First-principles data

formula  symmetry  case  method  remark  result
Si5GeP8  Cc  -  PBEsol  -  heat of formation 0.0 eV/atom
trigonal InGa₂Al₃N₆  #156  -2% strain applied along the [0001] axis  PET-MAD-S 1.6+D3(BJ) (machine-learned potential)  -  average volume per atom 11 Å^3/atom
orthorhombic GeSi₂N₄  #74  under biaxial strain of +1.6% in the (001) plane  PBEsol  -  maximum distance from Ge to its first-shell neighbors 1.982 Å; εzz (z normal to the (001) plane) -1.172 %
tetragonal Ca₂ScTaO₆  #87  -  PET-OMat-S (machine-learned potential)  -  average volume per atom 13 Å^3/atom
orthorhombic Ti₂SiGe₃  #21  under biaxial strain of -2% in the (001) plane  MACE-MPA-0 (machine-learned potential)  -  average volume per atom 15 Å^3/atom
cubic HfAg₅  #216  at a pressure of 10 GPa  PBE  -  lattice constant a 7.464 Å; theoretical density 11.47 g cm⁻³; mean nearest-neighbor separation 2.789 Å; mean first-shell distance ⟨R⟩ for the Ag site 2.835 Å
TiGe2  I4/mmm  -  LDA  -  density of states within about 0.2 eV of the Fermi energy 0.609 states/eV per atom; average Fermi velocity 4.582 10⁵ m/s
trigonal HgBe₂STe₂  #156  -  HSE06  -  computed min. direct gap 0.533 eV
orthorhombic TaTiO₄  #65  -  HSE06  -  max. atomic spin moment ms 0.785 μ_B
rhombohedral HfZr₂Ti₂N₅  #160  -  PBE  -  density of states within about 0.2 eV of the Fermi energy 0.367 states/eV per atom
trigonal Cr₃TaCN₃  #156  -  PET-OMat-S (machine-learned potential)  -  C44 189.2 GPa; VRH Poisson's ratio 0.229; longitudinal wave speed cL in a polycrystal 7.627 km/s; speed of sound (shear waves, polycrystal) 4.520 km/s; elastic Debye temperature θD 714.9 K
tetragonal ZrAl  #123  -  PBEsol  -  lowest optical phonon frequency at Γ (imaginary shown as negative) 239.0 1/cm
Hf3GeO8  P2/m  at 3 GPa  LDA  -  computed min. direct gap 2.338 eV
trigonal Sn₃S₂Se  #164  -  RPBE+SOC  doubtful: it includes the strain energy of another functional's geometry  heat of formation -0.3 eV/atom
rhombohedral AgCu₂Al  #160  at a pressure of 3 GPa  r2SCAN  -  lattice constant a 4.221 Å; c-axis length 20.79 Å; theoretical density 8.137 g cm⁻³; mean nearest-neighbor separation 2.519 Å; shortest Cu–neighbor distance in the first coordination shell 2.417 Å; maximum distance from Cu to its first-shell neighbors 3.102 Å
rhombohedral AgCuAl₂  #160  under biaxial strain of -2% in the (112̄0) plane  PBE  -  lattice constant a 2.861 Å; c-axis length 25.42 Å; theoretical density 6.097 g cm⁻³; mean nearest-neighbor separation 2.614 Å; shortest Cu–neighbor distance in the first coordination shell 2.509 Å; maximum distance from Cu to its first-shell neighbors 2.958 Å